{"compound": "LuAlSi", "space_group": "Cmcm", "method": "DFT (r2SCAN)", "remark": "not checked against measurements", "electron-phonon coupling constant λ": 0.271, "transport electron-phonon coupling constant λ_tr (along a)": 0.281, "transport electron-phonon coupling constant λ_tr (along b)": 0.273, "transport electron-phonon coupling constant λ_tr (along c)": 0.257, "logarithmic average phonon energy ω_log [meV]": 21.1}
{"compound": "monoclinic cobalt monogermanide", "space_group": "C2/m, no. 12", "method": "RPBE", "remark": "not checked against measurements", "electron-phonon coupling constant λ": 0.279, "transport electron-phonon coupling constant λ_tr (xx, along a)": 0.281, "transport electron-phonon coupling constant λ_tr (yy, along b)": 0.244, "transport electron-phonon coupling constant λ_tr (zz)": 0.336, "logarithmic average phonon energy ω_log [meV]": 16.7}